DFT results

r2SCAN predicts that UCoSi₂ [Cmcm] has a resistivity times mean free path along worst axis of 44.2 ×10⁻¹⁶ Ω m².
r2SCAN predicts that Y2MnPt3Si4 [P-4m2] has a resistivity times mean free path along worst axis of 52.2 ×10⁻¹⁶ Ω m².
r2SCAN predicts that Mn₆Si₅ [Ibam] has a resistivity times mean free path along worst axis of 31.8 ×10⁻¹⁶ Ω m² and a spin polarisation of current of 42 %.
r2SCAN predicts that SrAl2Sn2 [P-3m1] has a resistivity times mean free path along worst axis of 154 ×10⁻¹⁶ Ω m².
r2SCAN predicts that Ca₆Mg₅Al [Immm] has a resistivity times mean free path along worst axis of 16.1 ×10⁻¹⁶ Ω m².
r2SCAN gives LaIrPtGa₂ [P4/nmm] a resistivity times mean free path along worst axis of 24.8 ×10⁻¹⁶ Ω m².
r2SCAN predicts that Ni₄Rh₃Ir₂ [C2/m] has a resistivity times mean free path along worst axis of 9.44 ×10⁻¹⁶ Ω m² and a spin polarisation of current of -4 %.
r2SCAN gives Au₄HgP₁₀ [R3m] a resistivity times mean free path along worst axis of 26.2 ×10⁻¹⁶ Ω m².
r2SCAN+rVV10 predicts that LaInAs [P4/nmm] has a resistivity times mean free path along worst axis of 71.5 ×10⁻¹⁶ Ω m².
r2SCAN predicts that ZrCuZn₃ [P2₁/m] has a resistivity times mean free path along worst axis of 25.8 ×10⁻¹⁶ Ω m².
r2SCAN gives Zr₃Ni₆Ge₅ [Pmmn] a resistivity times mean free path along worst axis of 56.4 ×10⁻¹⁶ Ω m².
r2SCAN gives La₄Co₂Rh [I4̄2d] a resistivity times mean free path along worst axis of 30.4 ×10⁻¹⁶ Ω m².
r2SCAN+rVV10 predicts that CaRhB [P4/nmm] has a resistivity times mean free path along worst axis of 94.8 ×10⁻¹⁶ Ω m².
r2SCAN predicts that MnFe [C2/m] has a resistivity times mean free path along worst axis of 22.2 ×10⁻¹⁶ Ω m².
r2SCAN predicts that Ba3SrRh2O9 [P-3m1] has a resistivity times mean free path along worst axis of 174 ×10⁻¹⁶ Ω m² and a spin polarisation of current of -100 %.
r2SCAN predicts that CsAu₃Si [C2/m] has a resistivity times mean free path along worst axis of 107 ×10⁻¹⁶ Ω m².
r2SCAN predicts that Zr4AuZn [P4/mmm] has a resistivity times mean free path along worst axis of 21.1 ×10⁻¹⁶ Ω m².
r2SCAN+rVV10 predicts that NbNiSe₂ [P2₁/c] has a resistivity times mean free path along worst axis of 118 ×10⁻¹⁶ Ω m².
r2SCAN predicts that Ti₃BBi [P6₃/mmc] has a resistivity times mean free path along worst axis of 33.9 ×10⁻¹⁶ Ω m².
r2SCAN gives ScAuSi [P6̄m2] a resistivity times mean free path along worst axis of 121 ×10⁻¹⁶ Ω m².
r2SCAN gives MgAgAu4Al2 [R-3m] a resistivity times mean free path along worst axis of 10.7 ×10⁻¹⁶ Ω m².
r2SCAN predicts that LaMg₁₄Ni [Amm2] has a resistivity times mean free path along worst axis of 29.5 ×10⁻¹⁶ Ω m².
r2SCAN gives YCuSi [P6₃/mmc] a resistivity times mean free path along worst axis of 34.0 ×10⁻¹⁶ Ω m².
r2SCAN+rVV10 gives La3SiN [P4/mbm] a resistivity times mean free path along worst axis of 24.2 ×10⁻¹⁶ Ω m² and a spin polarisation of current of 0.0 %.